First-principles data

formula	space group	theory	remark	mixing enthalpy with respect to P-43n Ag<sub>3</sub>SbO<sub>4</sub> and P-43n Li<sub>3</sub>SbO<sub>4</sub> [meV per atom]
Li5AgSb2O8	P-4	MACE-MPA-0 (machine-learned potential)	doubtful: the cell and its end members may not have kept one structure	7.097